{"compound": "Sc4SnO8", "space_group": "C2/m", "method": "DFT-r2SCAN", "mean distance from the Sc site to its first shell of neighbours [Å]": 2.069}